First-principles data

CsNi20Sn4Te8 (Cmmm)
functional: r2SCAN+rVV10
V/N: 21 Å³/atom